First-principles data

ordered KNa0.5Li0.5Te [P-4m2, No. 115], neutral native sodium interstitial, 24-atom host supercell; LDA; calculated largest energy gap near the Fermi level 2.160 eV; calculated energy gap between occupied and unoccupied states 0.000 eV
CaFAt, sodium substitutional on calcium in a sheet, sublattice concentration 1/8; HISS; calculated largest energy gap near the Fermi level 4.194 eV; calculated energy gap between occupied and unoccupied states 0.000 eV